Computed values

Crystal, Case, Method, Remark, CBM depth below vacuum [eV]
W2Se3Te, "sheet, -1.5% uniaxial strain in its plane, at right angles to a shortest lattice vector", HSE06@PBE, doubtful, 3.3
MgBi2Se4, "freestanding sheet, in the unit cell of MgIn2Se4", r2SCAN, -, 4.5
GeSb2SeTe3, "freestanding sheet, +1% uniaxial strain along the shortest lattice vector", PBE, doubtful, 4.8
BiSbS3, freestanding sheet, PBE, -, 5.3